compound  system  theory  remark  result
amorphous SiO2 with 4.1 OH per nm²  band of the antisymmetric deformation of SiH3 bonded to O (2 modes per cell) at the reacting site after the step O-H* + SiH3(NiPr2) → O-SiH3* + HNiPr2, 1.5 nm² cell  DFT-PBEsol  not checked against measurements; one small patch, and a learned potential made the glass; the product may have lower forms; rough, from few k-points  infrared intensity (per cell, summed over both in-plane directions) 95 km/mol
bare Ir(111)  band of the bend of SiH bonded to Cl and two Ir (the lower in wavenumber of 2 such; one mode per cell) at the reacting site before the step SiH2Cl* → SiH2* + Cl* (earlier: SiH2Cl2 dissociates at its bond to Cl), 1.0 nm² cell  r²SCAN+rVV10  not checked against measurements; one H had left the Si atom beforehand, which the equation doesn't show  infrared intensity (per cell, field normal to the surface) 1.7 km/mol
bare aluminum (111) substrate  band of the umbrella of CH3 bonded to Si (2 modes per cell) at the reacting site after the step SiMe3* → SiMe2* + Me* (earlier: SiMe3(NMe2) dissociates at its bond to NMe2), 1.1 nm² per periodic cell  rev-vdW-DF2  not checked against measurements; the product may have lower forms  infrared intensity (per cell, field normal to the surface) 0.9 km/mol
hydroxylated monoclinic HfO2(-111), with 2.3 terminal OH and 2.3 bridging OH per nm²  band of the torsion of OH bonded to Hf (mixed with the Hf-O stretch of OH bonded to Hf; one mode per cell) at the reacting site before the step O-H* + GaEt3 → O-GaEt2* + C2H6, 1.3 nm² cell  r²SCAN+rVV10  not checked against measurements  infrared intensity (per cell, field normal to the surface) 61 km/mol
amorphous InGaZnO4 surface carrying 6.9 × 10¹⁴ OH/cm²  band of the Ga-O stretch of OH bonded to Ga and In (one mode per cell) at the reacting site before the step O-GaMe2* + H2O → O-GaMe(OH)* + CH4 (earlier: GaMe3 binds at O-H and loses Me as CH4), 1.2 nm² per periodic cell  DFT-PBEsol  not checked against measurements; one small patch, and a learned potential made the glass; noisy force constants; less sure, as it couples to atoms that were held; rough, from few k-points  infrared intensity (per cell, summed over both in-plane directions) 150 km/mol
hydroxylated α-Al2O3(0001) slab bearing 15.3 bridging OH per square nanometer of surface  band of the rock of CH3 bonded to C (mixed with the C-C stretch of CH3 bonded to C; 2 modes per cell) at the reacting site after the step O-H* + Ru(EtCp)2 → O-Ru(EtCp)* + EtCpH, 1.4 nm² per periodic cell  rev-vdW-DF2  not checked against measurements; the product may have lower forms  infrared intensity (per cell, field normal to the surface) 0.2 km/mol
bare molybdenum (110) substrate  band of the rock of CH3 bonded to N (the 3rd highest in wavenumber of 4 such; one mode per cell) at the reacting site before the step NMe2* + H* → HNMe2 (earlier: HNMe2 dissociates at a bond to H), 1.1 nm² per periodic cell  DFT-PBEsol  not checked against measurements  infrared intensity (per cell, field normal to the surface) 0.0 km/mol
β-phase Si3N4 (0001) surface with areal densities of 6.0 NH2/nm² and 6.0 NH/nm²  band of the Si-N stretch of NH bonded to Hf and Si (one mode per cell) at the reacting site after the step N-Hf(NH2)(NMe2)2* + NH3 → N-Hf(NH2)2(NMe2)* + HNMe2 (earlier: Hf(NMe2)4 binds at N-H and loses NMe2 as HNMe2, then NH3 replaces the grafted group's NMe2 with NH2, releasing HNMe2), 1.5 nm² per periodic cell  r²SCAN+rVV10  not checked against measurements; the product may have lower forms  infrared intensity (per cell, field normal to the surface) 25 km/mol
Si(100)-(2×1), with one H on each dimer atom  band of the antisymmetric C-H stretch of CH3 bonded to C (12 modes per cell) at the reacting site after the step Si-H* + Mo(NtBu)2(NMe2)2 → Si-Mo(NtBu)2(NMe2)* + HNMe2, 1.2 nm² cell  rev-vdW-DF2  not checked against measurements; the product may have lower forms  infrared intensity (per cell, field normal to the surface) 32 km/mol
bare ruthenium (0001) substrate  band of the symmetric stretch of H bonded to Ru and Si (mixed with the antisymmetric stretch of H bonded to Ru and Si; 2 modes per cell) at the reacting site before the step SiH2Cl* → SiH2* + Cl* (earlier: SiH2Cl2 dissociates at its bond to Cl), 1.0 nm² per periodic cell  r²SCAN+rVV10  not checked against measurements; two H had left the Si atom beforehand, which the equation doesn't show  infrared intensity (per cell, field normal to the surface) 15 km/mol
otherwise clean Si0.25Ge0.75(001)-2×1  band of the bend of SiH bonded to three Ge (2 modes per cell) at the reacting site before the step H* + H* → H2(g) (at neighbouring atoms of two dimers in one row (Si-H and Si-H)), 2.5 nm² cell  rev-vdW-DF2  not checked against measurements  infrared intensity (per cell, field normal to the surface) 0.2 km/mol